First-principles data

We ran r²SCAN on Sb in place of Si at the Σ = 5 (310) symmetric tilt grain boundary (tilt axis [001]) in fluorite NiSi2 (substituting for Si 1.1 Å from the boundary plane, one solute atom per 0.92 nm²) (remark: not checked against measurements) and found that its E_seg vs. substitutional solute in bulk NiSi2 (E_seg < 0: segregation favored) is -1.10 eV.